HSE06@PBE gives a freestanding sheet of WS$_{2}$ an ionization potential of 5.9 eV.